First-principles data

Formula	Space group	Case	Method	Remark	Substitutional energy [eV]
rhombohedral graphite (carbon)	R-3m, No. 166	substitutional selenium, 1 in every 50 substituted	r²SCAN+rVV10	doubtful: a reported test of magnetic order or of stability may not show what is said of it	5.61
TaNi	P4/nmm, No. 129	molybdenum replacing tantalum, 1 in every 16 substituted	r²SCAN+SOC	doubtful: it includes the strain energy of another functional's geometry	0.77